Computed values

Q: What does r2SCAN+rVV10//rev-vdW-DF2 give for CH3O on Rh(211) at an initial Cp coverage of 1.7 nm⁻² (1.78 nm² cell) (remark: the same calculation in rev-vdW-DF2 missed its lab check on clean surfaces; the search may have missed a lower arrangement of the layer; the slab's lower magnetic state isn't used; the clean surface's cell may differ in width)?
A: The change in adsorbate binding energy from the clean surface (positive = weakened, negative = strengthened) is 0.04 eV.

Task: estimate the r2SCAN+rVV10//rev-vdW-DF2 result for H2 adsorbed on Ir(211) precovered with 2.2 (EtCp) per nm² (1.82 nm² cell) (remark: the same calculation in rev-vdW-DF2 missed its lab check on clean surfaces; an adsorbed state may be short-lived; it may split as it lands; the clean surface's cell may differ in width).
Answer: change in adsorbate binding energy from the clean surface (positive = weakened, negative = strengthened) 0.01 eV

Task: estimate the r2SCAN+rVV10//rev-vdW-DF2 result for N2H4 adsorbed on the Mo(321) surface precovered with 1.2 × 10^14 C6H6/cm² (1.67 nm² cell) (remark: the same calculation in rev-vdW-DF2 missed its lab check on clean surfaces; the clean surface's cell may differ in width).
Answer: change in adsorbate binding energy from the clean surface (positive = weakened, negative = strengthened) 0.17 eV

Q: What does rev-vdW-DF2 give for atomic Cl adsorbed on Co/Si-terminated CoSi(100) precovered with 3.2 Me-amd per nm² (1.56 nm² cell, Me-amd: N,N'-dimethylacetamidinate) (remark: this method missed its lab check on clean surfaces; the layer rearranges into a lower form than its reference; the clean surface's cell may differ in width)?
A: The change in adsorbate binding energy from the clean surface (positive = weakened, negative = strengthened) is -0.18 eV.

Q: What does RPBE//rev-vdW-DF2 give for atomic H adsorbed on Ru(10-15) precovered with 1.2 dmpd per nm² (1.69 nm² cell, dmpd: 2,4-dimethylpentadienyl) (remark: the same calculation in rev-vdW-DF2 missed its lab check on clean surfaces; the clean surface's cell may differ in width)?
A: The change in adsorbate binding energy from the clean surface (positive = weakened, negative = strengthened) is -0.02 eV.

Q: What does optB88-vdW//rev-vdW-DF2 give for SiH3SiH2SiH2 adsorbed on Ni/Si-terminated NiSi(111) precovered with 1.9 dmap per nm² (1.54 nm² cell, dmap: 1-dimethylamino-2-propoxide) (remark: the same calculation in rev-vdW-DF2 missed its lab check on clean surfaces; the layer has a lower arrangement that the search missed; the clean surface's cell may differ in width)?
A: The change in adsorbate binding energy from the clean surface (positive = weakened, negative = strengthened) is -0.24 eV.